First-principles data

The (0001) surface of Mg2NCl (space group R-3m) was studied in r²SCAN+rVV10, where its E_surf equals 0.59 J m-2. VRh2Te2 (space group No. 62) was studied in r²SCAN+rVV10, where its highest magnetic moment on any atom equals 1.38 μ_B, its magnetisation μ_0M equals 0.00 T, its spin polarization ratio at the Fermi energy (absolute value) equals 0.00 % and its energy change from FM to the most stable non-FM ordering equals -23 meV per magnetic atom. Ba7Zn8WC8O24F16 (space group No. 1) was studied in r2SCAN meta-GGA, where its bulk modulus B_0 equals 62 GPa. Ni5MnP(113) surface (space group No. 123) was studied in r2SCAN meta-GGA, where its E_surf equals 2.11 J m-2.